Na2CoO2 [R-3m] | vdW-DF-cx | electronic DOS in a window of about ±0.2 eV centered on the Fermi energy 0.961 states/eV per atom | spin polarization P close to the Fermi level -62.15 % | largest local magnetic moment (spin contribution) 2.729 μ_B
MoPt2-type VPt2 [Immm], +1% (001) biaxial strain | r2SCAN | theoretical energy gap 0.0 eV
ordered W0.5Mo0.5Pt [Pmmm] | r2SCAN | electronic DOS in a window of about ±0.2 eV centered on the Fermi energy 0.746 states/eV per atom | mean magnitude of the group velocity on the Fermi surface 3.824 10⁵ m/s | G_VRH 153.3 GPa | E_VRH 394.4 GPa | Poisson's ratio (Voigt–Reuss–Hill average) 0.286 | vL (polycrystal) 5.302 km s⁻¹
ordered Ga0.25Sc0.25Al0.5N [Cm] | PBEsol | direction-averaged optical dielectric constant 7.195 | n_avg (long-wavelength limit, mean over directions) 2.682
ordered Al0.75In0.25P0.25As0.25Sb0.5 [Cm] | PBEsol | me* 0.12 m₀
lithium aluminum disulfide [P-4m2] | HSE06 | theoretical minimum vertical band gap 4.403 eV
MoTiSiGe3 [C2], -2.25% (010) biaxial strain | PBEsol | minimum optical phonon frequency ω_min at the Γ point (imaginary modes negative) 130.6 cm-1
Ag2MgGeS2Te2 [Fmm2] | PBEsol | volume 26 Å^3/atom